DFT results

Formula & Space group & Theory & E$_f$ [eV atom⁻¹] \\
\hline
In$_2$SrF$_4$ & I4/mmm & vdW-DF-cx & -2.8 \\